DFT results

Formula & Symmetry & Case & Theory & Result & experimental value \\
\hline
Sn6Al2PN & C2/m & - & r²SCAN & density of states N(E) averaged over approximately EF ± 0.2 eV 0.394 states/eV per atom & - \\
tetragonal Na2SrSiSe4 & #121 & - & r²SCAN & me* 0.46 m_e & - \\
trigonal ordered GaTe0.5Se0.5 & #156 & P3m1 order with 33% unlike pairs & r2SCAN+D3(BJ) & formation energy from the elements -0.5 eV per atom & - \\
rhombohedral Sr2PtCd & #160 & - & PET-MAD-S 1.6 (machine-learned potential) & elastic tensor component C44 13.91 GPa; isotropic Poisson ratio (VRH) 0.348; longitudinal sound velocity vl (polycrystalline) 3.026 km s⁻¹; isotropic aggregate VS 1.460 km s⁻¹; Debye characteristic temperature from elastic data 147.5 K & - \\
cubic Xe & #225 & - & vdW-DF3-opt2 & theoretical energy band gap 6.0 eV & Xe (solid): band gap 9.3 eV (direct) \\
hexagonal La2Cr3Si & #194 & - & r²SCAN & cell volume per atom 19 Å^3/atom & - \\
monoclinic PtPd2NiGe4 & #6 & +4.5% uniaxial strain along [001] & HSE12s & theoretical energy band gap 0.0 eV & - \\
monoclinic ordered ZnTe0.375Se0.625 & #8 & - & rVV10 & Hill shear modulus 14.91 GPa; aggregate Young's modulus Y (VRH) 37.91 GPa; isotropic Poisson ratio (VRH) 0.271 & - \\
rhombohedral CaZrPI & #160 & on the lattice of SrZrPI & sX-LDA & theoretical energy band gap 0.0 eV & - \\
LiBSe2 & I-42d & -0.5% uniaxial strain along [001] & rSCAN & me* 0.41 m_e & - \\
MgPd4Cu4 & I4/mmm & - & vdW-DF2 & density of states N(E) averaged over approximately EF ± 0.2 eV 0.335 states/eV per atom & - \\
tetragonal ZrTaNbSb & #139 & - & HISS & density of states N(E) averaged over approximately EF ± 0.2 eV 0.463 states/eV per atom & - \\
tetragonal BaMgTe2 & #123 & - & vdW-DF-C09 & elastic tensor component C44 13.20 GPa; isotropic Poisson ratio (VRH) 0.272; longitudinal sound velocity vl (polycrystalline) 3.719 km s⁻¹; isotropic aggregate VS 2.083 km s⁻¹; Debye characteristic temperature from elastic data 209.4 K & - \\
orthorhombic TaNb2WTe8 & #44 & - & r2SCAN+rVV10 & formation energy from the elements -0.4 eV per atom & - \\
pyrite-type GeN2 & #205 & -0.5% biaxial strain in the (001) plane & r²SCAN & hole effective mass (harmonic mean over directions) 0.527 m_e; strain-induced change in total energy 0.986 meV per atom; mean in-plane stress σ∥ (positive = tensile) -3.247 GPa & - \\
monoclinic In2Ga2SSe3 & #6 & -3.6% biaxial strain in the (001) plane & N12-SX & theoretical direct band gap 2.367 eV & - \\